Calculated properties

Compound; Symmetry; Case; Method; Remark; Formation energy [eV]
In₉SnBi₂; P4/mmm; neutral indium vacancy (site 4 of 4), 24-atom cell, from the pure elements; GAM; doubtful: it includes the strain energy of another functional's geometry; 0.60
KTaS5; P21/c; neutral S interstitial, 56-atom cell, from the pure elements; r²SCAN+SOC; doubtful: it includes the strain energy of another functional's geometry; 0.67
Cs₂SrMnBr₆; P3̄m1; neutral strontium self-interstitial, 30-atom cell, from the pure elements; MACE-MPA-0 (machine-learned potential); -; -0.05
Sr4SbTe3; Pm-3m; neutral Sr vacancy (next to 6 Te), 32-atom cell, from the pure elements; HSE06; doubtful: it includes the strain energy of another functional's geometry; 6.43
ordered Cd₀.₂₅Zn₀.₇₅Te; P1; neutral zinc-on-cadmium antisite, 32-atom cell, from the pure elements; HSE06; doubtful: it includes the strain energy of another functional's geometry; -0.13
Hf₄AlC₂Te; P6̄m2; neutral hafnium-on-aluminum antisite, 32-atom cell, from the pure elements; HSE06; doubtful: it includes the strain energy of another functional's geometry; 1.95
MgCd₅S₂Te₄; Cm; neutral sulfur vacancy (next to 2 Cd and 2 Mg), 24-atom cell, from the pure elements; PBEsol; -; 3.10
Co8Ge; I4/mmm; neutral Co vacancy (next to 11 Co and 1 Ge), 27-atom cell, Ge-rich; PBEsol; -; 1.89
Al₃BP₂As₂; R3m; neutral arsenic-on-phosphorus antisite (site 1 of 2), 32-atom cell, from the pure elements; HSE06; doubtful: it includes the strain energy of another functional's geometry; 0.36
ZrInSb₂; Amm2; neutral indium-on-zirconium antisite, 24-atom cell, from the pure elements; HSE06; doubtful: it includes the strain energy of another functional's geometry; 2.63
Hf₃Ta₂NbN₆; P3m1; neutral hafnium vacancy (site 2 of 3), 48-atom cell, from the pure elements; HSE06; doubtful: it includes the strain energy of another functional's geometry; 2.48
SnGe₅Se₅Te; P3m1; neutral tellurium vacancy, 48-atom cell, from the pure elements; optPBE-vdW; doubtful: it includes the strain energy of another functional's geometry; 1.59
Ti₄VCrN₆; C2/m; neutral nitrogen self-interstitial, 24-atom cell, from the pure elements; r2SCAN; doubtful: the cells may be in different spin or electronic states, so their differences needn't come from the stated change; 3.87
WMo3Se2Te6; Cm; neutral Se vacancy (site 1 of 2), 24-atom cell, from the pure elements; optB88-vdW; doubtful: it includes the strain energy of another functional's geometry; 3.36
Ag5Al; P4/mmm; neutral Ag vacancy (site 2 of 3), 24-atom cell, Ag-rich; r²SCAN+D3(BJ); -; 0.95
ScRhCuSi₂; I4̄m2; neutral silicon-on-copper antisite, 25-atom cell, from the pure elements; SCAN+rVV10; doubtful: it includes the strain energy of another functional's geometry; 0.32
Ti₄C₃O; Cmmm; neutral titanium vacancy (next to 4 C and 2 O), 32-atom cell, from the pure elements; PBEsol; -; 5.33
Ca2Pd4InSn; P-3m1; neutral Sn vacancy, 32-atom cell, from the pure elements; PBEsol; doubtful; 2.92
Y₁₀Sn₃As₃; P6̄2m; neutral tin-on-arsenic antisite, 32-atom cell, from the pure elements; r2SCAN; -; 0.89
Rb₂CaCl₂I₂; I4/mmm; neutral rubidium-on-calcium antisite, 35-atom cell, from the pure elements; r2SCAN; -; 4.57
Mg₅Rh₆Bi; C2/m; neutral magnesium vacancy (site 1 of 3), 36-atom cell, from the pure elements; PBEsol; -; 3.26
FePd₆Al; P4/mmm; neutral aluminum-on-iron antisite, 32-atom cell, from the pure elements; SCAN+rVV10; doubtful: it includes the strain energy of another functional's geometry; -1.95
BaCuBi; P6₃/mmc; neutral copper vacancy, 24-atom cell, from the pure elements; r²SCAN+SOC; -; -0.24
ordered AlAs₀.₇₅Sb₀.₂₅; P3m1; neutral aluminum-on-arsenic antisite (site 4 of 6), 64-atom cell, from the pure elements; mBEEF; doubtful: it includes the strain energy of another functional's geometry; 3.66
Ta₃NiS₆; P6₃22; neutral nickel-on-tantalum antisite (site 2 of 2), 40-atom cell, from the pure elements; PET-OMat-S (machine-learned potential); -; 3.22
La₂S₃; C2/m; neutral sulfur self-interstitial, 30-atom cell, La-rich; r2SCAN; -; 4.30
BaFeCoP₂; I4̄m2; neutral barium vacancy, 25-atom cell, from the pure elements; TM; doubtful: it includes the strain energy of another functional's geometry; 2.93
Zn₃STe₂; P6₃mc; neutral hydrogen interstitial, 36-atom cell, from the pure elements; r2SCAN; -; 1.53
Y₆UO₁₂; R3̄; neutral yttrium vacancy, 38-atom cell, from the pure elements; HSE06; doubtful: it includes the strain energy of another functional's geometry; 14.84
Pt₂NiCu₅; Pbam; neutral copper-on-nickel antisite, 32-atom cell, from the pure elements; PBEsol; -; -0.22
In2Al4As3Sb3; P3m1; neutral Al-on-Sb antisite (site 2 of 3), 48-atom cell, from the pure elements; LDA; doubtful: it includes the strain energy of another functional's geometry; 2.10
TaW₇; P4̄m2; neutral tungsten vacancy (site 3 of 3), 32-atom cell, W-rich; HSE06; doubtful: it includes the strain energy of another functional's geometry; 4.58